Simulation summary

Crystal  Space group  Theory  Crystallographic density Dx [g/cc]  Energy above the convex hull of competing phases [meV per atom]  Cohesive energy per atom [eV atom⁻¹]
CaMgS2  Pmma  DFT (r2SCAN)  2.63  32  4.46